Relaxed structures from a DFT study of these cases:
- a 2-atom Nb cluster on bare CoSi2(111), ending in a Si-Co-Si trilayer
- a single Nb adatom on bare CoSi2(111), ending in a Si-Co-Si trilayer
- a 3-atom Nb cluster on bare CoSi2(111), ending in a Si-Co-Si trilayer
- a 4-atom Nb cluster on bare CoSi2(111), ending in a Si-Co-Si trilayer
- a 5-atom Nb cluster on bare CoSi2(111), ending in a Si-Co-Si trilayer
- a 6-atom Nb cluster on bare CoSi2(111), ending in a Si-Co-Si trilayer

They can include metastable forms and reference structures, such as a clean host or a free molecule. Learned potentials proposed many of the starting structures, and made any amorphous part.

A slab (Co27Nb4Si54), relaxed in r2SCAN+rVV10 with the first 27 atoms held:
85
Lattice="11.2586 0 0 -5.6293 9.7502 0 0 0 26.1" pbc="T T F"
Si 0 0 2
Si 3.753 0 2
Si 7.506 0 2
Si -1.876 3.25 2
Si 1.876 3.25 2
Si 5.629 3.25 2
Si -3.753 6.5 2
Si 0 6.5 2
Si 3.753 6.5 2
Co 0 2.167 2.766
Co 3.753 2.167 2.766
Co 7.506 2.167 2.766
Co -1.876 5.417 2.766
Co 1.876 5.417 2.766
Co 5.629 5.417 2.766
Co -3.753 8.667 2.766
Co 0 8.667 2.766
Co 3.753 8.667 2.766
Si 1.876 1.083 3.532
Si 5.629 1.083 3.532
Si 9.382 1.083 3.532
Si 0 4.333 3.532
Si 3.753 4.333 3.532
Si 7.506 4.333 3.532
Si -1.876 7.584 3.532
Si 1.876 7.584 3.532
Si 5.629 7.584 3.532
Si 0.003 2.177 5.026
Si 3.753 2.177 5.025
Si 7.507 2.166 5.031
Si -1.865 5.412 5.026
Si 1.878 5.416 5.022
Si 5.62 5.412 5.025
Si -3.752 8.666 5.026
Si 0.01 8.659 5.026
Si 3.745 8.659 5.026
Co 5.631 1.083 5.843
Co 9.382 1.083 5.843
Co 7.507 4.332 5.843
Co 1.878 1.091 5.851
Co 0.002 4.333 5.867
Co 3.753 4.333 5.867
Co -1.868 7.579 5.85
Co 1.877 7.582 5.867
Co 5.623 7.578 5.851
Si 3.765 0.005 6.634
Si 7.507 0.001 6.64
Si 11.249 0.005 6.633
Si 5.631 3.249 6.641
Si 9.382 3.249 6.64
Si 7.507 6.487 6.634
Si 1.877 3.279 6.672
Si 0.027 6.485 6.673
Si 3.728 6.485 6.672
Si 5.602 1.067 8.131
Si 9.411 1.066 8.132
Si 1.878 1.198 8.073
Si 7.506 4.365 8.132
Si -1.776 7.525 8.074
Si 5.531 7.525 8.074
Si 0.025 4.347 8.161
Si 3.73 4.346 8.161
Si 1.877 7.555 8.161
Co 7.507 0.007 8.926
Co 5.637 3.246 8.926
Co 9.377 3.246 8.926
Co 1.878 3.25 9.036
Co -3.752 6.513 9.005
Co 0.001 6.499 9.038
Co 3.753 6.499 9.036
Co -5.617 9.743 9.004
Co -1.887 9.743 9.004
Si -3.752 8.666 9.066
Si 7.507 2.166 9.505
Si 1.877 5.416 9.625
Si -0.071 2.215 9.677
Si 3.826 2.216 9.678
Si -1.869 5.329 9.678
Si 5.623 5.329 9.678
Si 0.079 8.705 9.678
Si 3.675 8.704 9.677
Nb 1.877 0.77 10.772
Nb -2.147 7.74 10.774
Nb 5.901 7.739 10.773
Nb -3.753 8.666 12.581

A slab (Co27Nb4Si54), relaxed in r2SCAN+rVV10 with the first 27 atoms held:
85
Lattice="11.2586 0 0 -5.6293 9.7502 0 0 0 26.1" pbc="T T F"
Si 0 0 2
Si 3.753 0 2
Si 7.506 0 2
Si -1.876 3.25 2
Si 1.876 3.25 2
Si 5.629 3.25 2
Si -3.753 6.5 2
Si 0 6.5 2
Si 3.753 6.5 2
Co 0 2.167 2.766
Co 3.753 2.167 2.766
Co 7.506 2.167 2.766
Co -1.876 5.417 2.766
Co 1.876 5.417 2.766
Co 5.629 5.417 2.766
Co -3.753 8.667 2.766
Co 0 8.667 2.766
Co 3.753 8.667 2.766
Si 1.876 1.083 3.532
Si 5.629 1.083 3.532
Si 9.382 1.083 3.532
Si 0 4.333 3.532
Si 3.753 4.333 3.532
Si 7.506 4.333 3.532
Si -1.876 7.584 3.532
Si 1.876 7.584 3.532
Si 5.629 7.584 3.532
Si 0.01 2.16 5.026
Si 3.744 2.16 5.026
Si 7.506 2.166 5.027
Si -1.876 5.428 5.026
Si 1.877 5.416 5.031
Si 5.631 5.427 5.026
Si -3.752 8.666 5.022
Si -0.009 8.661 5.026
Si 3.764 8.661 5.026
Co 0.002 4.334 5.844
Co 3.753 4.333 5.844
Co 1.877 7.581 5.844
Co 1.877 1.082 5.868
Co 5.623 1.078 5.851
Co 9.39 1.079 5.851
Co 7.507 4.342 5.851
Co -1.876 7.583 5.868
Co 5.631 7.583 5.868
Si -1.864 3.256 6.634
Si 1.877 3.252 6.643
Si 5.619 3.256 6.633
Si 0.002 6.499 6.643
Si 3.752 6.499 6.643
Si 1.877 9.736 6.634
Si -3.752 6.53 6.671
Si -5.602 9.735 6.672
Si -1.902 9.735 6.672
Si 5.531 1.025 8.075
Si 9.483 1.025 8.075
Si -0.026 4.317 8.133
Si 3.781 4.317 8.134
Si 7.507 4.448 8.074
Si 1.877 7.614 8.133
Si 1.877 1.056 8.162
Si -1.899 7.596 8.162
Si 5.654 7.596 8.162
Co 1.877 3.256 8.93
Co 0.007 6.496 8.93
Co 3.748 6.496 8.929
Co 0.001 -0.001 9.037
Co 3.754 -0.001 9.036
Co 7.506 0.011 9.007
Co 5.641 3.243 9.007
Co 9.373 3.244 9.007
Co -3.752 6.5 9.036
Si 7.507 2.166 9.055
Si 1.877 5.416 9.512
Si -3.752 8.666 9.624
Si 0.079 2.203 9.678
Si 3.676 2.203 9.678
Si -1.804 5.466 9.678
Si 5.559 5.465 9.678
Si -0.006 8.58 9.678
Si 3.76 8.58 9.678
Nb 5.907 1.243 10.774
Nb 9.105 1.243 10.774
Nb 7.506 4.013 10.773
Nb 7.506 2.166 12.587

A slab (Co27Nb4Si54, net moment 1.5 μB), relaxed in r2SCAN+rVV10 with the first 27 atoms held:
85
Lattice="11.2586 0 0 -5.6293 9.7502 0 0 0 26.1" pbc="T T F"
Si 0 0 2
Si 3.753 0 2
Si 7.506 0 2
Si -1.876 3.25 2
Si 1.876 3.25 2
Si 5.629 3.25 2
Si -3.753 6.5 2
Si 0 6.5 2
Si 3.753 6.5 2
Co 0 2.167 2.766
Co 3.753 2.167 2.766
Co 7.506 2.167 2.766
Co -1.876 5.417 2.766
Co 1.876 5.417 2.766
Co 5.629 5.417 2.766
Co -3.753 8.667 2.766
Co 0 8.667 2.766
Co 3.753 8.667 2.766
Si 1.876 1.083 3.532
Si 5.629 1.083 3.532
Si 9.382 1.083 3.532
Si 0 4.333 3.532
Si 3.753 4.333 3.532
Si 7.506 4.333 3.532
Si -1.876 7.584 3.532
Si 1.876 7.584 3.532
Si 5.629 7.584 3.532
Si 0.007 2.135 5.013
Si 3.751 2.177 5.029
Si 7.515 2.173 5.028
Si -1.9 5.395 5.013
Si 1.892 5.398 5.025
Si 5.631 5.426 5.027
Si -3.772 8.688 5.023
Si -0.002 8.669 5.033
Si 3.778 8.683 5.035
Co 5.63 1.075 5.848
Co -0.014 4.294 5.82
Co -1.911 7.575 5.83
Co 1.879 1.095 5.862
Co 9.396 1.095 5.874
Co 3.746 4.34 5.866
Co 7.507 4.334 5.867
Co 1.891 7.577 5.875
Co 5.639 7.602 5.865
Si -0.037 6.468 6.459
Si 5.623 3.274 6.638
Si -1.904 9.749 6.637
Si 0.016 0.017 6.696
Si 7.539 0.035 6.651
Si 1.882 3.245 6.668
Si 9.364 3.247 6.689
Si 3.809 6.495 6.667
Si 7.48 6.494 6.676
Si 5.631 1.175 8.041
Si -0.008 4.297 8.035
Si 3.775 4.342 8.133
Si 7.487 4.336 8.122
Si -1.901 7.538 8.052
Si 2.095 7.683 8.089
Si 1.902 1.101 8.159
Si 9.399 1.119 8.179
Si 5.675 7.62 8.169
Co 0.207 6.5 8.667
Co 0.028 0.042 9.004
Co 3.779 0.009 8.981
Co 7.532 0.06 9.029
Co 1.873 3.276 9.01
Co 5.613 3.251 8.991
Co 3.821 6.558 9.028
Co -1.877 3.288 9.072
Co -3.727 6.521 9.052
Si 0.014 8.622 9.14
Si 5.652 5.415 9.537
Si 0.018 2.165 9.688
Si 3.689 2.225 9.705
Si 7.545 2.275 9.698
Si -3.755 8.709 9.687
Si 2.195 5.324 9.795
Si 3.839 8.736 9.773
Si -2.565 5.063 10.191
Nb -0.122 4.763 10.523
Nb 5.657 0.884 10.612
Nb -1.512 7.29 10.61
Nb 1.609 7.591 10.716

A slab (Co27Nb4Si54, net moment 0.4 μB), relaxed in RPBE with the first 27 atoms held:
85
Lattice="11.2586 0 0 -5.6293 9.7502 0 0 0 26.1" pbc="T T F"
Si 0 0 2
Si 3.753 0 2
Si 7.506 0 2
Si -1.876 3.25 2
Si 1.876 3.25 2
Si 5.629 3.25 2
Si -3.753 6.5 2
Si 0 6.5 2
Si 3.753 6.5 2
Co 0 2.167 2.766
Co 3.753 2.167 2.766
Co 7.506 2.167 2.766
Co -1.876 5.417 2.766
Co 1.876 5.417 2.766
Co 5.629 5.417 2.766
Co -3.753 8.667 2.766
Co 0 8.667 2.766
Co 3.753 8.667 2.766
Si 1.876 1.083 3.532
Si 5.629 1.083 3.532
Si 9.382 1.083 3.532
Si 0 4.333 3.532
Si 3.753 4.333 3.532
Si 7.506 4.333 3.532
Si -1.876 7.584 3.532
Si 1.876 7.584 3.532
Si 5.629 7.584 3.532
Si -0.011 2.186 5.044
Si 7.517 2.186 5.044
Si 3.753 2.191 5.055
Si -1.876 5.376 5.053
Si 1.876 5.412 5.062
Si 5.629 5.412 5.062
Si -3.744 8.652 5.067
Si -0.01 8.652 5.067
Si 3.753 8.671 5.066
Co 1.863 1.103 5.876
Co 5.642 1.103 5.876
Co 9.382 1.094 5.899
Co 0.015 4.335 5.942
Co 7.491 4.335 5.942
Co 3.753 4.344 5.96
Co -1.877 7.519 5.96
Co 1.868 7.581 5.955
Co 5.638 7.582 5.955
Si 3.753 -0.001 6.585
Si -0.004 0.021 6.736
Si 7.509 0.021 6.736
Si 1.888 3.248 6.789
Si 5.617 3.248 6.789
Si -1.877 3.268 6.769
Si 0.015 6.468 6.828
Si 3.753 6.505 6.804
Si 7.491 6.468 6.828
Si 1.854 1.069 8.177
Si 5.651 1.069 8.177
Si 9.382 1.109 8.192
Si 1.884 7.583 8.219
Si 5.621 7.583 8.219
Si 0.038 4.32 8.278
Si 7.468 4.32 8.278
Si 3.753 4.406 8.275
Si -1.877 7.4 8.301
Co -1.877 9.601 8.848
Co 0.039 0.038 9.102
Co 7.467 0.038 9.102
Co 9.382 3.244 9.118
Co 1.945 3.213 9.198
Co 5.56 3.213 9.198
Co 3.753 6.571 9.216
Co 0.071 6.439 9.272
Co 7.435 6.439 9.272
Si 3.753 1.857 9.597
Si 0.004 2.193 9.739
Si 7.501 2.193 9.739
Si -1.877 5.367 9.812
Si -3.629 8.724 9.849
Si -0.124 8.724 9.849
Si 3.753 9.163 10
Si 1.858 5.212 10.199
Si 5.647 5.212 10.2
Nb 1.943 7.647 10.826
Nb 5.562 7.647 10.826
Nb 3.753 3.66 11.233
Nb 3.753 5.855 11.972

A slab (Co27Nb4Si54), relaxed in RPBE with the first 27 atoms held:
85
Lattice="11.2586 0 0 -5.6293 9.7502 0 0 0 26.1" pbc="T T F"
Si 0 0 2
Si 3.753 0 2
Si 7.506 0 2
Si -1.876 3.25 2
Si 1.876 3.25 2
Si 5.629 3.25 2
Si -3.753 6.5 2
Si 0 6.5 2
Si 3.753 6.5 2
Co 0 2.167 2.766
Co 3.753 2.167 2.766
Co 7.506 2.167 2.766
Co -1.876 5.417 2.766
Co 1.876 5.417 2.766
Co 5.629 5.417 2.766
Co -3.753 8.667 2.766
Co 0 8.667 2.766
Co 3.753 8.667 2.766
Si 1.876 1.083 3.532
Si 5.629 1.083 3.532
Si 9.382 1.083 3.532
Si 0 4.333 3.532
Si 3.753 4.333 3.532
Si 7.506 4.333 3.532
Si -1.876 7.584 3.532
Si 1.876 7.584 3.532
Si 5.629 7.584 3.532
Si -0.002 2.177 5.057
Si 3.755 2.177 5.057
Si 7.506 2.167 5.055
Si -1.868 5.41 5.057
Si 1.876 5.417 5.051
Si 5.621 5.41 5.057
Si -3.753 8.667 5.065
Si 0.01 8.663 5.057
Si 3.743 8.663 5.057
Co 1.876 1.096 5.925
Co 5.634 1.086 5.911
Co 9.377 1.086 5.911
Co 0.001 4.334 5.944
Co 3.752 4.334 5.944
Co 7.506 4.328 5.911
Co -1.866 7.577 5.925
Co 1.876 7.582 5.944
Co 5.619 7.577 5.925
Si 3.766 0.008 6.742
Si 11.245 0.008 6.743
Si 7.506 6.485 6.742
Si 7.506 0.003 6.762
Si 5.632 3.249 6.761
Si 9.379 3.249 6.762
Si 1.876 3.281 6.784
Si 0.027 6.484 6.784
Si 3.726 6.485 6.784
Si 5.611 1.073 8.241
Si 9.4 1.073 8.242
Si 1.876 1.194 8.198
Si 7.506 4.354 8.241
Si -1.781 7.528 8.198
Si 5.534 7.528 8.198
Si 0.023 4.347 8.281
Si 3.73 4.347 8.281
Si 1.876 7.557 8.281
Co 7.506 0.003 9.097
Co 5.632 3.248 9.097
Co 9.379 3.248 9.097
Co 3.769 0.009 9.158
Co 11.243 0.009 9.158
Co 1.876 3.248 9.208
Co -0.002 6.501 9.208
Co 3.754 6.501 9.208
Co 7.506 6.482 9.158
Si -3.753 8.667 9.194
Si 7.506 2.167 9.718
Si 1.876 5.417 9.825
Si -0.072 2.217 9.887
Si 3.824 2.217 9.887
Si -1.869 5.33 9.887
Si 5.621 5.329 9.887
Si 0.079 8.703 9.887
Si 3.673 8.703 9.887
Nb 1.876 0.72 10.987
Nb -2.193 7.766 10.988
Nb 5.945 7.765 10.987
Nb -3.754 8.668 12.868

A slab (Co27Nb5Si54), relaxed in r2SCAN+rVV10 with the first 27 atoms held:
86
Lattice="11.2586 0 0 -5.6293 9.7502 0 0 0 26.1" pbc="T T F"
Si 0 0 2
Si 3.753 0 2
Si 7.506 0 2
Si -1.876 3.25 2
Si 1.876 3.25 2
Si 5.629 3.25 2
Si -3.753 6.5 2
Si 0 6.5 2
Si 3.753 6.5 2
Co 0 2.167 2.766
Co 3.753 2.167 2.766
Co 7.506 2.167 2.766
Co -1.876 5.417 2.766
Co 1.876 5.417 2.766
Co 5.629 5.417 2.766
Co -3.753 8.667 2.766
Co 0 8.667 2.766
Co 3.753 8.667 2.766
Si 1.876 1.083 3.532
Si 5.629 1.083 3.532
Si 9.382 1.083 3.532
Si 0 4.333 3.532
Si 3.753 4.333 3.532
Si 7.506 4.333 3.532
Si -1.876 7.584 3.532
Si 1.876 7.584 3.532
Si 5.629 7.584 3.532
Si 7.492 2.149 5.033
Si 0.031 2.151 5.04
Si 3.742 2.174 5.033
Si -1.866 5.438 5.034
Si 1.902 5.439 5.026
Si 5.592 5.438 5.029
Si 3.746 8.632 5.027
Si -3.764 8.672 5.033
Si 0.005 8.664 5.034
Co 9.389 1.046 5.82
Co 0.036 4.348 5.829
Co 7.479 4.352 5.8
Co 1.882 1.08 5.894
Co 5.626 1.082 5.875
Co 3.735 4.346 5.864
Co -1.877 7.588 5.877
Co 1.877 7.581 5.87
Co 5.61 7.59 5.865
Si -1.876 3.248 6.41
Si 5.582 3.267 6.605
Si 7.469 6.535 6.607
Si 1.875 9.727 6.643
Si 3.73 0.013 6.652
Si 1.903 3.237 6.668
Si 0.018 6.515 6.653
Si 3.743 6.505 6.699
Si -5.605 9.732 6.659
Si 7.387 4.414 8.003
Si 5.526 1.04 8.089
Si 9.451 0.966 8.054
Si 0.136 4.344 8.065
Si -1.889 7.687 8.087
Si 1.923 1.059 8.184
Si 3.756 4.345 8.166
Si 1.872 7.584 8.171
Si 5.619 7.572 8.166
Co -1.81 3.218 8.638
Co 7.5 0.011 9.017
Si 7.543 2.218 9.042
Co 1.892 3.266 9.026
Co 5.637 3.271 8.985
Co -0.015 6.509 9.033
Co 3.726 6.512 9.028
Co 7.493 6.49 8.995
Co 5.62 9.729 9.016
Si -1.91 5.357 9.109
Co -1.851 9.736 9.088
Si 0.139 2.08 9.679
Si 3.712 2.197 9.729
Si 1.885 5.428 9.737
Si 5.584 5.443 9.682
Si -3.812 8.701 9.736
Si 3.748 8.652 9.719
Si 0.07 8.647 9.828
Nb 5.918 1.299 10.693
Nb 9.176 1.5 10.725
Nb 7.881 4.072 10.706
Nb -0.437 4.279 10.734
Nb -1.911 7.287 10.68

A slab (Co27Nb5Si54, net moment 1.2 μB), relaxed in r2SCAN+rVV10 with the first 27 atoms held:
86
Lattice="11.2586 0 0 -5.6293 9.7502 0 0 0 26.1" pbc="T T F"
Si 0 0 2
Si 3.753 0 2
Si 7.506 0 2
Si -1.876 3.25 2
Si 1.876 3.25 2
Si 5.629 3.25 2
Si -3.753 6.5 2
Si 0 6.5 2
Si 3.753 6.5 2
Co 0 2.167 2.766
Co 3.753 2.167 2.766
Co 7.506 2.167 2.766
Co -1.876 5.417 2.766
Co 1.876 5.417 2.766
Co 5.629 5.417 2.766
Co -3.753 8.667 2.766
Co 0 8.667 2.766
Co 3.753 8.667 2.766
Si 1.876 1.083 3.532
Si 5.629 1.083 3.532
Si 9.382 1.083 3.532
Si 0 4.333 3.532
Si 3.753 4.333 3.532
Si 7.506 4.333 3.532
Si -1.876 7.584 3.532
Si 1.876 7.584 3.532
Si 5.629 7.584 3.532
Si 0.031 2.151 5.035
Si 3.744 2.175 5.029
Si 7.49 2.154 5.03
Si -1.871 5.438 5.03
Si 1.906 5.439 5.019
Si 5.594 5.436 5.021
Si 3.748 8.629 5.02
Si -3.764 8.67 5.028
Si 0.005 8.664 5.031
Co 9.387 1.045 5.813
Co 0.036 4.352 5.82
Co 7.478 4.352 5.808
Co 1.884 1.079 5.892
Co 5.627 1.082 5.881
Co 3.74 4.345 5.864
Co -1.877 7.587 5.881
Co 1.877 7.581 5.872
Co 5.614 7.586 5.865
Si -1.866 3.244 6.421
Si 5.587 3.264 6.619
Si 7.473 6.531 6.622
Si 1.88 9.727 6.647
Si 3.733 0.011 6.656
Si 1.9 3.239 6.664
Si 0.02 6.512 6.655
Si 3.746 6.503 6.701
Si -5.608 9.734 6.656
Si 9.436 0.982 8.048
Si 7.388 4.41 8.015
Si 5.524 1.044 8.089
Si 0.115 4.349 8.059
Si -1.895 7.686 8.086
Si 1.926 1.057 8.175
Si 3.752 4.347 8.163
Si 1.868 7.587 8.167
Si 5.616 7.573 8.163
Co -1.835 3.231 8.646
Co 7.497 0.014 9.016
Co 1.882 3.272 9.011
Co 5.631 3.268 9.003
Co -0.02 6.509 9.031
Co 3.724 6.513 9.023
Co 7.491 6.492 9.013
Co 5.61 9.734 9.001
Si 7.541 2.214 9.091
Si -1.904 5.361 9.145
Co -1.85 9.733 9.104
Si 0.156 2.072 9.639
Si 3.682 2.204 9.735
Si 1.884 5.424 9.705
Si 5.577 5.446 9.676
Si -3.833 8.717 9.739
Si 3.751 8.653 9.69
Si 0.096 8.63 9.858
Nb 5.867 1.286 10.681
Nb 7.863 4.09 10.729
Nb -1.924 7.327 10.67
Nb 9.228 1.539 10.751
Nb -0.453 4.22 10.761

A slab (Co27Nb5Si54, net moment 1.4 μB), relaxed in r2SCAN+rVV10 with the first 27 atoms held:
86
Lattice="11.2586 0 0 -5.6293 9.7502 0 0 0 26.1" pbc="T T F"
Si 0 0 2
Si 3.753 0 2
Si 7.506 0 2
Si -1.876 3.25 2
Si 1.876 3.25 2
Si 5.629 3.25 2
Si -3.753 6.5 2
Si 0 6.5 2
Si 3.753 6.5 2
Co 0 2.167 2.766
Co 3.753 2.167 2.766
Co 7.506 2.167 2.766
Co -1.876 5.417 2.766
Co 1.876 5.417 2.766
Co 5.629 5.417 2.766
Co -3.753 8.667 2.766
Co 0 8.667 2.766
Co 3.753 8.667 2.766
Si 1.876 1.083 3.532
Si 5.629 1.083 3.532
Si 9.382 1.083 3.532
Si 0 4.333 3.532
Si 3.753 4.333 3.532
Si 7.506 4.333 3.532
Si -1.876 7.584 3.532
Si 1.876 7.584 3.532
Si 5.629 7.584 3.532
Si 3.741 2.15 5.025
Si -0.01 2.163 5.027
Si 7.504 2.166 5.026
Si -1.884 5.41 5.027
Si 1.878 5.418 5.032
Si 5.652 5.419 5.026
Si -3.738 8.676 5.012
Si -0.02 8.665 5.025
Si 3.766 8.686 5.027
Co 5.613 1.074 5.844
Co 3.771 4.325 5.834
Co 1.878 7.604 5.833
Co 1.858 1.068 5.859
Co 9.381 1.084 5.879
Co 0 4.334 5.85
Co 7.506 4.332 5.879
Co -1.899 7.576 5.859
Co 5.663 7.603 5.851
Si 1.885 3.226 6.635
Si -0.017 6.52 6.635
Si 3.774 6.512 6.589
Si -0.012 0.022 6.698
Si 7.487 0.04 6.653
Si 5.654 3.214 6.653
Si 9.361 3.238 6.666
Si -3.74 6.479 6.698
Si -1.889 9.743 6.659
Si 5.59 1.061 8.139
Si -0.084 4.285 8.074
Si 3.845 4.273 8.051
Si 5.677 7.612 8.059
Si 1.87 7.693 8.051
Si 1.838 1.083 8.158
Si 9.372 1.103 8.159
Si 7.517 4.315 8.159
Si -1.896 7.551 8.158
Co 3.828 6.543 8.898
Co -1.935 9.717 8.948
Co 7.448 0.007 8.994
Co 1.877 3.238 8.985
Co 5.607 3.197 8.994
Co -1.866 3.256 9.05
Si 1.925 5.445 8.96
Co -0.01 6.507 8.985
Co 7.491 6.482 9.068
Co 5.606 9.747 9.068
Si 7.498 2.162 9.57
Si -0.003 2.141 9.689
Si 3.742 2.07 9.667
Si -1.9 5.428 9.689
Si -0.09 8.706 9.667
Si -3.715 8.689 9.77
Si 5.856 5.157 9.864
Si 3.641 8.994 9.864
Nb 5.406 7.455 10.607
Nb 0.452 4.595 10.771
Nb 3.48 4.581 10.757
Nb 1.954 7.224 10.757
Nb 2.279 5.649 12.71

A slab (Co27Nb5Si54), relaxed in r2SCAN+rVV10 with the first 27 atoms held:
86
Lattice="11.2586 0 0 -5.6293 9.7502 0 0 0 26.1" pbc="T T F"
Si 0 0 2
Si 3.753 0 2
Si 7.506 0 2
Si -1.876 3.25 2
Si 1.876 3.25 2
Si 5.629 3.25 2
Si -3.753 6.5 2
Si 0 6.5 2
Si 3.753 6.5 2
Co 0 2.167 2.766
Co 3.753 2.167 2.766
Co 7.506 2.167 2.766
Co -1.876 5.417 2.766
Co 1.876 5.417 2.766
Co 5.629 5.417 2.766
Co -3.753 8.667 2.766
Co 0 8.667 2.766
Co 3.753 8.667 2.766
Si 1.876 1.083 3.532
Si 5.629 1.083 3.532
Si 9.382 1.083 3.532
Si 0 4.333 3.532
Si 3.753 4.333 3.532
Si 7.506 4.333 3.532
Si -1.876 7.584 3.532
Si 1.876 7.584 3.532
Si 5.629 7.584 3.532
Si -0.005 2.183 5.031
Si 3.749 2.176 5.025
Si 7.498 2.162 5.032
Si -1.864 5.404 5.031
Si 1.873 5.415 5.041
Si 5.629 5.399 5.03
Si -3.752 8.667 5.025
Si 0.006 8.659 5.026
Si 3.737 8.676 5.03
Co 1.874 1.098 5.844
Co 5.609 1.072 5.837
Co 9.377 1.098 5.842
Co 7.516 4.321 5.842
Co -1.865 7.574 5.844
Co 5.618 7.577 5.822
Co -0.002 4.332 5.895
Co 3.759 4.334 5.87
Co 1.88 7.588 5.87
Si 7.499 0.015 6.624
Si 11.24 0.01 6.629
Si 5.639 3.237 6.624
Si 7.505 6.479 6.63
Si -1.896 9.739 6.639
Si -1.874 3.251 6.68
Si 1.882 3.259 6.695
Si 0.011 6.5 6.695
Si 3.754 6.5 6.68
Si 5.679 7.612 8.026
Si 1.842 1.057 8.073
Si 5.58 1.054 8.119
Si 9.405 1.088 8.126
Si 7.521 4.35 8.126
Si -1.916 7.566 8.073
Si 0.024 4.347 8.191
Si 3.736 4.338 8.158
Si 1.872 7.566 8.158
Co 7.49 0.039 8.906
Co 5.656 3.216 8.906
Co 11.234 0.021 8.961
Co 1.891 3.22 9.034
Co 9.379 3.248 9.013
Co -0.019 6.527 9.034
Co 3.781 6.516 9.02
Co 7.511 6.468 8.961
Co -1.928 9.72 8.973
Si 7.508 2.168 9.498
Si 3.849 2.214 9.647
Si 1.883 5.421 9.562
Si 0.09 8.726 9.647
Si -0.019 2.26 9.737
Si 5.562 5.223 9.734
Si -1.805 5.353 9.738
Si 3.552 8.704 9.733
Nb 5.662 7.601 10.541
Nb 1.938 0.789 10.659
Nb -2.101 7.782 10.66
Nb 10.804 0.292 11.488
Nb 7.532 5.958 11.488
Si -3.979 8.537 12.317

A slab (Co27Nb5Si54), relaxed in r2SCAN+rVV10 with the first 27 atoms held:
86
Lattice="11.2586 0 0 -5.6293 9.7502 0 0 0 26.1" pbc="T T F"
Si 0 0 2
Si 3.753 0 2
Si 7.506 0 2
Si -1.876 3.25 2
Si 1.876 3.25 2
Si 5.629 3.25 2
Si -3.753 6.5 2
Si 0 6.5 2
Si 3.753 6.5 2
Co 0 2.167 2.766
Co 3.753 2.167 2.766
Co 7.506 2.167 2.766
Co -1.876 5.417 2.766
Co 1.876 5.417 2.766
Co 5.629 5.417 2.766
Co -3.753 8.667 2.766
Co 0 8.667 2.766
Co 3.753 8.667 2.766
Si 1.876 1.083 3.532
Si 5.629 1.083 3.532
Si 9.382 1.083 3.532
Si 0 4.333 3.532
Si 3.753 4.333 3.532
Si 7.506 4.333 3.532
Si -1.876 7.584 3.532
Si 1.876 7.584 3.532
Si 5.629 7.584 3.532
Si 0.003 2.175 5.036
Si 3.738 2.177 5.035
Si 7.501 2.169 5.04
Si -1.873 5.422 5.035
Si 1.873 5.416 5.034
Si 5.62 5.423 5.035
Si -3.756 8.671 5.035
Si 0.004 8.651 5.036
Si 3.74 8.651 5.036
Co 5.618 1.073 5.822
Co 9.381 1.071 5.825
Co -0.002 4.35 5.844
Co 7.502 4.345 5.838
Co 3.748 4.352 5.842
Co 1.87 1.083 5.852
Co -1.879 7.588 5.866
Co 1.87 7.569 5.883
Co 5.622 7.59 5.866
Si -0.004 0.024 6.646
Si 3.742 0.024 6.646
Si 7.496 0.005 6.569
Si 5.615 3.241 6.583
Si 9.383 3.24 6.585
Si 1.871 3.265 6.641
Si -0.004 6.495 6.68
Si 3.741 6.497 6.679
Si 7.498 6.499 6.654
Si 1.87 1.101 8.117
Si 5.597 1.058 8.098
Si 9.403 1.058 8.1
Si -0.004 4.343 8.124
Si 3.747 4.346 8.122
Si 7.5 4.352 8.099
Si -1.891 7.595 8.071
Si 5.634 7.596 8.07
Si 1.872 7.524 8.179
Co 1.868 9.734 8.842
Co 5.608 3.206 8.894
Co 9.387 3.205 8.896
Co 3.764 0.017 9
Co 11.233 0.015 9.002
Co 1.87 3.26 8.953
Co -3.759 6.527 9.033
Co -0.047 6.489 9.049
Co 3.79 6.49 9.049
Si 7.495 2.118 9.51
Si 0.007 2.19 9.561
Si 3.729 2.188 9.558
Si 1.867 5.399 9.575
Si -1.9 5.234 9.738
Si 5.639 5.235 9.736
Si 0.103 8.733 9.689
Si 3.626 8.736 9.694
Si -3.76 9.117 9.892
Nb -1.946 7.566 10.609
Nb 5.678 7.569 10.609
Nb 6.224 3.322 11.409
Nb 8.772 3.318 11.41
Nb 7.498 5.533 11.635
